Calculated properties

According to RPBE//rev-vdW-DF2, the reaction Ru(acac)2(CO)2(g) + 25/2 O2(g) → Ru(s) + 12 CO2(g) + 7 H2O(g) (acac: acetylacetonate) (remark: this method missed its lab check, putting depositions too far uphill) has a reaction energy (electronic) of -51.25 eV, a Gibbs free energy of reaction at 200 °C and 1 bar partial pressure of each gas of -54.42 eV, a Gibbs free energy of reaction at 300 °C and 1 bar partial pressure of each gas of -55.11 eV and a Gibbs free energy of reaction at 400 °C and 1 bar partial pressure of each gas of -55.80 eV. At the r²SCAN+rVV10//rev-vdW-DF2 level, the reaction Ir(CH2CHCHCH2)Cp(g) + 5/8 CH3OH(g) → Ir(s) + 9/4 CH2CHCHCH2(g) + 5/8 CO(g) (remark: this method missed its lab check, putting depositions too far uphill) shows a reaction energy (electronic) of 0.50 eV, a Gibbs free energy of reaction at 200 °C and 1 bar partial pressure of each gas of -0.79 eV, a Gibbs free energy of reaction at 300 °C and 1 bar partial pressure of each gas of -1.03 eV and a Gibbs free energy of reaction at 400 °C and 1 bar partial pressure of each gas of -1.28 eV. According to RPBE//rev-vdW-DF2, the reaction 2 Ni(PF3)4(g) + SiH3N(CH3)2(g) → Ni2Si(s) + 8 PF3(g) + CH3NCH2(g) + 2 H2(g) (remark: this method missed its lab check, putting depositions too far uphill) has a reaction energy (electronic) of 2.54 eV, a Gibbs free energy of reaction at 200 °C and 1 bar partial pressure of each gas of -3.86 eV, a Gibbs free energy of reaction at 300 °C and 1 bar partial pressure of each gas of -5.03 eV and a Gibbs free energy of reaction at 400 °C and 1 bar partial pressure of each gas of -6.19 eV. According to rev-vdW-DF2, the reaction 1.321 TaSi2(s) + TaBr5(g) → 0.4643 Ta5Si3(s) + 5/4 SiBr4(g) (remark: this method missed its lab check, putting depositions too far uphill) has a reaction energy (electronic) of 0.05 eV, a Gibbs free energy of reaction at 200 °C and 1 bar partial pressure of each gas of -0.07 eV, a Gibbs free energy of reaction at 300 °C and 1 bar partial pressure of each gas of -0.09 eV and a Gibbs free energy of reaction at 400 °C and 1 bar partial pressure of each gas of -0.11 eV. At the rev-vdW-DF2 level, the reaction 2 MoOCl3(g) + Si2H6(g) → Mo(s) + MoO2Cl2(g) + 2 SiCl2(g) + 3 H2(g) (remark: this method missed its lab check, putting depositions too far uphill) shows a reaction energy (electronic) of -0.17 eV, a Gibbs free energy of reaction at 200 °C and 1 bar partial pressure of each gas of -1.84 eV, a Gibbs free energy of reaction at 300 °C and 1 bar partial pressure of each gas of -2.15 eV and a Gibbs free energy of reaction at 400 °C and 1 bar partial pressure of each gas of -2.46 eV. At the optB88-vdW//rev-vdW-DF2 level, the reaction of gaseous RuH$_{2}$(PF$_{3}$)$_{4}$ with 6 Al(C$_{2}$H$_{5}$)$_{3}$(g) to give solid RuAl$_{6}$, 4 PF$_{3}$(g), 18 C$_{2}$H$_{4}$(g) and 10 H$_{2}$(g) (remark: this method missed its lab check, putting depositions too far uphill) shows a reaction energy (electronic) of 16.26 eV, a Gibbs free energy of reaction at 200 °C and 1 bar partial pressure of each gas of -2.16 eV, a Gibbs free energy of reaction at 300 °C and 1 bar partial pressure of each gas of -5.41 eV and a Gibbs free energy of reaction at 400 °C and 1 bar partial pressure of each gas of -8.63 eV. According to rev-vdW-DF2, the reaction RhCp(CO)2(g) + 23/12 O2(g) → Rh(s) + 2/3 CpH(g) + 5/3 CO2(g) + 2 CO(g) + 1/2 H2O(g) (remark: this method missed its lab check, putting depositions too far uphill) has a reaction energy (electronic) of -6.64 eV, a Gibbs free energy of reaction at 200 °C and 1 bar partial pressure of each gas of -7.93 eV, a Gibbs free energy of reaction at 300 °C and 1 bar partial pressure of each gas of -8.19 eV and a Gibbs free energy of reaction at 400 °C and 1 bar partial pressure of each gas of -8.44 eV. According to rev-vdW-DF2, the reaction Ni(PF3)4(g) + SiHCl3(g) + H2(g) → NiSi(s) + 4 PF3(g) + 3 HCl(g) (remark: this method missed its lab check, putting depositions too far uphill) has a reaction energy (electronic) of 3.12 eV, a Gibbs free energy of reaction at 200 °C and 1 bar partial pressure of each gas of -0.05 eV, a Gibbs free energy of reaction at 300 °C and 1 bar partial pressure of each gas of -0.65 eV and a Gibbs free energy of reaction at 400 °C and 1 bar partial pressure of each gas of -1.24 eV.